Simulation summary

Calculations on the (130) surface plane of Zr3InN [Cmcm, orthorhombic] with RPBE yield a ΔE_NH* (RPBE) of -1.63 eV, a ΔE_NH2* (RPBE) of -1.26 eV and a RPBE adsorption energy difference (NH minus NH2) of -0.37 eV.
With r²SCAN+U, we obtain for Ca8La8Mn7Fe8GeO48 [P1, triclinic] a G of 96 GPa and a tensile modulus of 245 GPa.